RbGa3 in I-4m2
functional: r2SCAN meta-GGA
formation enthalpy: -0.23 eV/atom

TiNb2Ru3As3 in Imm2
functional: r2SCAN meta-GGA
formation enthalpy: -0.60 eV/atom

orthorhombic LaTiN2 in Pmmn
functional: r2SCAN meta-GGA
formation enthalpy: -1.72 eV/atom

orthorhombic SrZrF6 in Cmme
functional: r2SCAN meta-GGA
formation enthalpy: -4.16 eV/atom

tetragonal ThTl2In in P4/mmm
functional: r2SCAN meta-GGA
formation enthalpy: -0.30 eV/atom

TlSbS2 in P-1
functional: r2SCAN meta-GGA
formation enthalpy: -0.41 eV/atom

triclinic LiCo2F6 in P1
functional: r2SCAN+U
formation enthalpy: -2.43 eV/atom

Ni3TeO6-type Mn2ScSbO6
functional: r2SCAN meta-GGA
formation enthalpy: -2.31 eV/atom

rhombohedral Ba2CrRuO6 in R3m
functional: r2SCAN meta-GGA
formation enthalpy: -2.39 eV/atom

tetragonal KRh2P2 in I4/mmm
functional: r2SCAN+rVV10
formation enthalpy: -0.83 eV/atom

V2O5 in Fdd2
functional: r2SCAN meta-GGA
formation enthalpy: -2.42 eV/atom
experiment: V2O5 (Pmmn): formation enthalpy = -380.6 kcal/mol (298 K)

tetragonal NdPS4 in I41/acd
functional: r2SCAN meta-GGA
formation enthalpy: -1.26 eV/atom

tetragonal Rb2ScAlF8 in I4/mmm
functional: r2SCAN+rVV10
formation enthalpy: -3.79 eV/atom

Tl2CuMnFeS4 in P4222
functional: r2SCAN+rVV10
formation enthalpy: -0.63 eV/atom

monoclinic AlMoCl6 in C2/m
functional: r2SCAN+rVV10
formation enthalpy: -1.56 eV/atom

triclinic NbWI2Cl4 in P-1
functional: r2SCAN+U+rVV10
formation enthalpy: -0.93 eV/atom

tetragonal RhPd4Zn5 in P4/m, no spin
functional: r2SCAN meta-GGA
formation enthalpy: -0.59 eV/atom

tetragonal KLaMn2Ge2 in P4/nmm
functional: r2SCAN meta-GGA
formation enthalpy: -0.44 eV/atom

orthorhombic TbRhBi in Pnma, no spin
functional: r2SCAN meta-GGA
formation enthalpy: -0.83 eV/atom

monoclinic BaLuF5 in C2/c
functional: DFT (PBE)
formation enthalpy: -3.98 eV/atom

hexagonal Y3PdAl5 in P-62m
functional: r2SCAN meta-GGA
formation enthalpy: -0.71 eV/atom

CaCr2O4 spinel
functional: r2SCAN+rVV10
formation enthalpy: -2.70 eV/atom
experiment: CaCr2O4 (phase not stated): formation enthalpy = -1830 kJ/mol (298 K)

hexagonal LaIr3B2 in P6/mmm
functional: r2SCAN meta-GGA
formation enthalpy: -0.71 eV/atom

tetragonal Cu2HgSnTe4 in I-4
functional: r2SCAN meta-GGA
formation enthalpy: -0.19 eV/atom

orthorhombic PrInN2 in Pna21
functional: r2SCAN meta-GGA
formation enthalpy: -0.74 eV/atom

tetragonal Ti2MnRh5B2 in P4/mbm
functional: r2SCAN meta-GGA
formation enthalpy: -0.71 eV/atom

Ba3Pt5Ga6 in P-62m
functional: r2SCAN meta-GGA
formation enthalpy: -0.68 eV/atom

Lu3Sb5O12 in I-43m
functional: r2SCANh
formation enthalpy: -2.39 eV/atom

rhombohedral AgMnF3 in R3
functional: r2SCAN meta-GGA
formation enthalpy: -2.17 eV/atom

orthorhombic LaCrS3 in Pnma
functional: DFT (PBE)
formation enthalpy: -1.48 eV/atom

hexagonal ZrIrAl in P-62m
functional: r2SCAN meta-GGA
formation enthalpy: -1.00 eV/atom

Ag5Lu2O6 in P-31m
functional: r2SCAN meta-GGA
formation enthalpy: -1.55 eV/atom